According to ωB97X-D3(BJ), the gas-phase reaction Al(CH3CH(CH3)O)(CH3)2 + Si(OH)2(OSiH3)2 → Al(OSi(OH)(OSiH3)2)(CH3)2 + CH3CH(CH3)OH (second reactant: a molecular model of a geminal silanol; surface modeled: silica) has a d(Al-O) for the reacting bond of reactant 1 of 1.70 Å, a Mayer bond order (MBO) of the reactive Al–O bond in the first reactant of 1.14, an atomic charge of Al in the first reactant from Hirshfeld population analysis of 0.61 e, a reacting H-O bond distance in reactant 2 of 0.96 Å and a Mayer bond order (MBO) of the reactive H–O bond in the second reactant of 0.93. At the r2SCAN+rVV10 level, wurtzite Al$_{0.83}$Sc$_{0.17}$N alloyed with La at 4.17% of the cation sites (zero stress, one Al$_{38}$Sc$_8$La$_2$N$_{48}$ special quasirandom structure (SQS)) shows an ECN of N of 3.7 and a mean N bond length of 1.925 Å.